{"compound": "Mn2 Ni9 Pt1", "space_group": "Cmmm", "system": "neutral nickel vacancy (site 3 of 4), 24 atoms/cell", "method": "DFT (LDA)", "density of states within about 0.4 eV of the Fermi level [states/eV per atom]": 1.453, "spin polarisation near the Fermi level [%]": -12.59, "net spin moment of the cell [μB]": 22.46, "largest spin moment on one atom [μB]": 3.333}
{"compound": "La2WN4", "space_group": "Fddd", "system": "(001) surface, 6.6 Å film", "method": "hybrid DFT (HSE06)", "calculated smallest direct gap [eV]": 2.228}
{"compound": "Ba1 F6 Ni1", "system": "(11-20) film, approximately 11 Å thick", "method": "BEEF-vdW", "electron affinity [eV]": 7.7}
{"compound": "Mn1 Ru1 Sc1 Si2", "space_group": "I-4m2", "method": "r²SCAN+rVV10", "remark": "doubtful: it includes the strain energy of another functional's geometry", "formation energy [eV/atom]": -0.8}